r2SCAN meta-GGA gives Al on the W site at the (114)[1$\bar{1}$0] symmetric tilt grain boundary in C11b WSi$_2$ (solute on the W site 1.1 Å away from the interface plane, boundary area of 0.82 nm² per solute atom) (remark: not checked against measurements) a ΔE$_{seg}$ from a substitutional site in bulk WSi$_2$ (negative = attractive) of -1.72 eV.